Calculations on a zero-bias junction of FE Hf0.5Zr0.5O2(001) (Pca2_1) with O-terminated RuO2(100) on both sides (8 cation planes thick, ordered alloy, rutile RuO2 strained to fit the film, abrupt single-domain model, polarization counted from cubic fluorite, with 1/2 O added and 1/2 H added for each outermost cation at its top interface, polarized toward the top interface, at the interface that the polarization points toward) with r²SCAN+rVV10 (remark: not checked against measurements; the film reconstructed here) yield a Δz_max of the film's O beyond its outermost cations of 1.43 angstrom.